DFT results

Within SevenNet-l3i5 (machine-learned potential), the (11-20) surface of CaTlSbCl6 (P312) (7.0 Å film) is found to have a surface energy γ of 0.12 J m⁻².

A gold dopant on an iron site (next to 8 Fe) in D03-ordered AlFe3 (1 out of 24) was studied in r2SCAN, where its lattice constant a equals 5.824 angstrom, its average distance from the dopant site to its 8 nearest neighbors equals 2.582 angstrom and its change in average atomic volume equals 1.967 %.

Within r2SCAN+rVV10, a neutral vacant titanium site (site 3 of 3) in N3Ti2Zr (P-3m1, no. 164) (48-atom simulation cell, with respect to the elemental phases) is found to have an E_form of 3.75 eV.

Within rVV10, a sulfur dopant on a tellurium site (next to 3 Ge and 3 Sb) in GeSb2Se2Te2 (Cm, no. 8) (1 out of 12) is found to have a calculated HOMO-LUMO gap of 0.149 eV.

Within PET-MAD-S 1.6 (machine-learned potential), a lithium dopant on a copper site (site 1 of 3) in Cu5Pt3 (Cmmm, no. 65) (1 out of 20) is found to have a ΔE_sub of -0.43 eV.

Within PBEsol, the B2 CoZr (110) surface (6.7 Å thin film) (remark: not the ground state) is found to have a magnetic moment per atom of 0.02 Bohr magnetons per atom.

Within MVS, a neutral vacant silicon site (next to 1 C) in C3Si4Sn (R3m, no. 160) (32-atom simulation cell) is found to have an electronic density of states near the Fermi level (within about 0.4 eV) of 0.122 states/eV per atom.

Within HISS, the Co3FeGa2 (101) surface (P4/mmm, no. 123) (10.8 Å thin film) is found to have a magnetic moment per atom of 1.35 Bohr magnetons per atom.

Within r2SCAN, GePtTa (P21/m, no. 11) is found to have a calculated VBM–CBM gap of 0.00 eV.

the Ra2Si (110) surface (Fm-3m, no. 225) (11.4 Å thin film) was studied in HSE06, where its calculated smallest direct gap equals 0.311 eV.

Within PBEsol, CoCu2GeO5 (C2/m, no. 12) is found to have an electronic density of states near the Fermi level (within about 0.4 eV) of 0.579 states/eV per atom, a spin polarisation in the vicinity of the Fermi level of -35.41 % and a maximum atom-resolved spin moment of 2.468 μB.

An iodine dopant on a selenium site (3-fold site) in As2SSe2 (C2/m, no. 12) (1 out of 12) was studied in r2SCAN+D3(BJ), where its total spin magnetic moment of the cell equals 1 μB and its maximum atom-resolved spin moment equals 0.167 μB.

A neutral selenium interstitial in SSb4SeTe4 (R3m, no. 160) (40-atom simulation cell, with respect to the elemental phases) was studied in r2SCAN+D4 (remark: doubtful: it includes the strain energy of another functional's geometry), where its E_form equals 2.10 eV.

Fe substituting for Sn in Sn2TiO4 (P42/mbc) (1 in 8) was studied in r2SCAN, where its lattice constant a equals 8.503 angstrom, its c-axis length equals 5.956 angstrom, its average distance from the dopant site to its 3 nearest neighbors equals 1.867 angstrom and its change in average atomic volume equals -0.171 %.

Within PBEsol, Al substituting for Zn (next to 4 Se) in Zn4SSe3 (P-4m2) (1 in 16) is found to have a calculated max. energy gap near E_F of 1.325 eV and a calculated HOMO-LUMO gap of 0.000 eV.

Within LDA, a lead dopant on an indium site in Ca5In (P4/mmm, no. 123) (1 out of 4) (remark: doubtful) is found to have a ΔE_sub of -0.34 eV.

Within PET-OMAD-S (machine-learned potential), a neutral platinum antisite on the aluminum site (site 1 of 5) in Al10Cu2Pt3 (C2/m, no. 12) (45-atom simulation cell, with respect to the elemental phases) is found to have an E_form of 1.07 eV.

PtRu6 (R-3m, no. 166) was studied in r2SCAN, where its E_f equals 0.09 eV/atom.

An indium dopant on a bismuth site in Bi2O2Te (I4/mmm, no. 139) (10% In doping) was studied in PBEsol, where its electronic density of states near the Fermi level (within about 0.4 eV) equals 0.086 states/eV per atom.

A neutral vacant tin site in CoLa5Sn (P4/mmm, no. 123) (28-atom simulation cell, with respect to the elemental phases) was studied in MACE-MPA-0 (machine-learned potential), where its E_form equals 3.33 eV.

Within rev-vdW-DF2, a 2D form of MoSSeTe2W (remark: doubtful) is found to have an electron affinity χ of 3.94 eV.

Within PBEsol, Al2GeSe (I-42d, no. 122) is found to have a calculated max. energy gap near E_F of 1.113 eV and a calculated HOMO-LUMO gap of 1.113 eV.

Within rev-vdW-DF2, a calcium dopant on a hafnium site (4-fold site) in Ge2Hf3 (P4/mbm, no. 127) (1 out of 18) is found to have an electronic density of states near the Fermi level (within about 0.4 eV) of 0.628 states/eV per atom.

The (110) surface of TiFe2Si (Fm-3m) (4.0 Å film) was studied in PBEsol, where its magnetic moment per atom equals 0.36 Bohr magnetons per atom.